Crystal; System; Method; Remark; Binding energy per atom against isolated adatoms (positive if bound) [eV]; Energy to detach one atom as an isolated adatom [eV]; Energy per atom relative to the bulk metal [eV]; Binding energy per atom against free atoms (positive if bound) [eV]; Energy to split into adsorbed clusters of 3 and 2 atoms [eV]
Fe_5 cluster on the clean ZrN(100) surface; best structure from the search, no reaction with the substrate; r2SCAN+rVV10; this method missed its lab check; 0.55; 0.96; 1.22; 3.67; 2.03